Computed values

alpha-Al$_{2}$O$_{3}$ in R$\bar{3}$c, Si substitutional on Al adjacent to a Zr substitutional on Al, charge -1, spin 1/2, about C1 symmetry, nucleus: O with 1 Si at 1.75 Å and 3 Al at 1.87 to 2.13 Å, 3.58 Å from the atom with the most spin | hybrid DFT (HSE06) (remark: this charge is never the stable one) | ¹⁷O hyperfine coupling (A$_{xx}$ + A$_{yy}$ + A$_{zz}$)/3: -9.10 MHz | anisotropic ¹⁷O hyperfine coupling constant b (A∥ = a + 2b): -1.01 MHz | ¹⁷O NQCC: 2.83 MHz | EFG asymmetry parameter η: 0.78 | integrated spin magnetization in the atom's Voronoi volume: 0.008 electrons | integrated s spin density inside the atomic PAW sphere: 0.001 electrons
β-Si3N4(0001) with 6.0 NH2 and 6.0 NH per nm², surface N atom (bonded to 2 H and Si, and to Ti of the adsorbate; donating an H bond to N; level with the adsorbate-free surface's top heavy atom) beside intact adsorbed Ti(OMe)4, coverage 0.67 per nm² | r²SCAN+rVV10 | interatomic distance between bonded N and H atoms: 1.02 Å | interatomic distance between bonded N and Si atoms: 1.77 Å | N–Ti bond length to the adsorbate: 2.27 Å | r(H···N) as hydrogen-bond donor: 2.10 Å
protolytic elimination of H$_{2}$ from SiHCl$_{2}$N(CH$_{3}$)$_{2}$ + HCl to form SiCl$_{3}$N(CH$_{3}$)$_{2}$ in the gas phase | transition-state theory with Eckart tunneling on ωB97M-V//ωB97X-D3(BJ) (remark: this method missed its lab check on rates) | log10 rate constant (cm3 molecule-1 s-1, 100 °C, high-P limit): -35.3 | log10 rate constant (cm3 molecule-1 s-1, 200 °C, high-P limit): -30.7 | log10 rate constant (cm3 molecule-1 s-1, 300 °C, high-P limit): -27.7 | log10 rate constant (cm3 molecule-1 s-1, 400 °C, high-P limit): -25.5
gas-phase dissociative ionization e⁻ + Zr(vinyl)(NMe2)3 → Zr(NMe2)3⁺ + C2H3 + 2 e⁻ | ωB97M-V//ωB97X-D3(BJ) (remark: not checked against measurements) | thermochemical onset at 0 K: 8.78 eV
zincblende GaAs in F$\bar{4}$3m, Ga-on-As antisite adjacent to a Ga-on-As antisite, charge 0, spin 1, about Cs symmetry, nucleus: Ga with 3 As at 2.44 to 2.52 Å and 1 Ga at 2.56 Å, 2.56 Å from the atom with the most spin, mean of 2 alike | hybrid DFT (HSE06) (remark: the ground state is unsure; the isotropic part lacks core polarization) | principal value of A(⁶⁹Ga) closest to zero: 16.3 MHz | middle principal value of A(⁶⁹Ga) by magnitude: 17.7 MHz | largest-magnitude principal value of the ⁶⁹Ga hyperfine tensor: 29.1 MHz
the reaction TiCpCl3* → TiCpCl2* + Cl* on Si/Ti-terminated C54-TiSi2(131) (axes a < b < c) | harmonic transition-state theory on rev-vdW-DF2 (remark: this method missed its lab check on barriers; the barrier may be too low, as DFT didn't follow the whole path; it probably has a faster way to split) | base-10 logarithm of the forward reaction rate constant in s⁻¹ at 200 °C: 12.2 | base-10 logarithm of the forward reaction rate constant in s⁻¹ at 300 °C: 12.2 | base-10 logarithm of the forward reaction rate constant in s⁻¹ at 400 °C: 12.2 | log10 of the backward rate constant in site⁻¹ s⁻¹ at 300 °C and unit coverages: -0.9 | base-10 logarithm of the reactive sticking coefficient at 300 °C: 0.0
nitrogen-containing SiO$_{2}$ on the ±(0001) surfaces of 4H-SiC, C atom (bonded to 4 Si at 1.81 to 1.90 Å; 2.6 Å from the defect's centre; 4.0 Å into the 4H-SiC from the interface at the Si face (0001) of 4H-SiC) at interstitial H (charge +1; 2.0 Å into the 4H-SiC from the interface at the Si face (0001) of 4H-SiC) in a stack | hybrid DFT (HSE06) (remark: one small model of the interface) | IAO partial charge on C in the ground state: -1.09 e
antipolar orthorhombic (Pbca) HfO2 with Sc on 6.25% of the cation sites and P on 6.25% of the cation sites, stress-free, one quasi-random Hf28Sc2P2O64 cell | r²SCAN+rVV10 (remark: not checked against measurements) | smallest pseudocubic lattice constant: 5.015 Å | intermediate pseudocubic lattice constant: 5.064 Å | largest of the three pseudocubic cell lengths: 5.192 Å
ZrSiO4 in I41/amd, interstitial As | hybrid DFT (HSE06) (remark: a lower state may be missing; this method missed its lab check) | most positive stable charge state: 5 e | minimum stable charge q$_{min}$: -3 e
a-InGaZnO (In:Ga:Zn = 2:1:1), In atom (bonded to 6 O; 3.76 Å from the defect) at interstitial H (charge -1; as a hydroxyl; nearest metals Ga at 2.2 Å, Zn at 2.3 Å, In at 2.4 Å, In at 3.0 Å and In at 3.0 Å) | LAK on r²SCAN geometries (remark: such values missed their lab check, which had only other elements; a learned potential made the glass; it may ionize in a larger cell; metals trap two of the electrons, and in HSE06 such forms are almost never as stable as charge +1; the sign means little, as η is near 1) | ¹¹⁵In quadrupolar coupling constant C_Q: -160 MHz
TiAlN$_{2}$ in I4$_{1}$/amd, P trapped at a vacancy of Al, P next to 3 N, one Ti atom moved from its own site to a site of Al | RPBE on rescaled r²SCAN geometries (remark: not checked against measurements; the small cell strains the interstitial, raising its energy; the lone vacancy reconstructs, with one Ti atom moved from its own site to a site of Al) | E$_{b}$ of interstitial P to the vacancy (no ZPE, E$_{b}$ > 0 for attraction): 3.45 eV | trapping energy of interstitial phosphorus at the vacancy (positive if trapping is favourable, including r2SCAN zero-point energy): 3.46 eV
β-Ga2O3 in C2/m, C on O's site next to Mg on Ga's site, charge +2, spin 1/2, on the O site with 3 Ga at a mean 1.91 Å and the Ga site with 6 O at a mean 2.00 Å, about C1 symmetry, nucleus: Mg with 5 O at 1.95 to 2.11 Å, part of the defect, 3.64 Å from the atom with the most spin | PBEsol on HSE06 geometries (remark: the isotropic part lacks core polarization) | ²⁵Mg isotropic hyperfine coupling constant: -0.45 MHz | axial component b of the ²⁵Mg hyperfine tensor (A$_{∥}$ = A$_{iso}$ + 2b): -0.15 MHz